Computed values

## NbMnB3 (space group Cmcm)
PBEsol results
compression modulus: 297 GPa

## As7 Bi24 Rh1 S48 (space group P1)
r2SCAN+rVV10 results
compression modulus: 27 GPa